Calculated properties

Crystal  Space group  Case  Theory  Remark  Result
aqueous cleavage of the B-N bond of B(OH)2-NHB(NH2)2 (a cluster model of boron nitride) by HF2⁻  -  3 additional explicit H₂O, etchant at 1 mol L⁻¹, associative reaction path  LC-ωPBE-D3(BJ)/SMD//B3LYP-D4  this method missed its lab check  Gibbs energy of the product complex relative to the separated reactants (25 °C) -7.4 kJ/mol
near-interface C dangling bond backed by three Si, SiO₂ on 4H-SiC(112̄0)  -  0.8 Å into the 4H-SiC from interface 2, total charge 0, reaction: C• + H2 → C-H + H  HSE06  one path at one site in one model; this method missed its lab check  forward barrier 0.87 eV; reverse barrier 0.68 eV; reaction energy (final less initial state) 0.19 eV
Hf  P6₃/mmc, hexagonal  Ruᵢ migration  optB86b-vdW on r2SCAN geometries  the same calculation in r2SCAN missed its lab check; a lower path may be missing  energy of the highest saddle above the substitutional guest 1.80 eV
gaseous SnHCl3⁻  -  doublet, anion of: trichlorohydridotin  ωB97X-D3(BJ)  -  zero-point energy 0.248 eV; lowest harmonic wavenumber 6 cm-1; highest harmonic wavenumber 1848 cm-1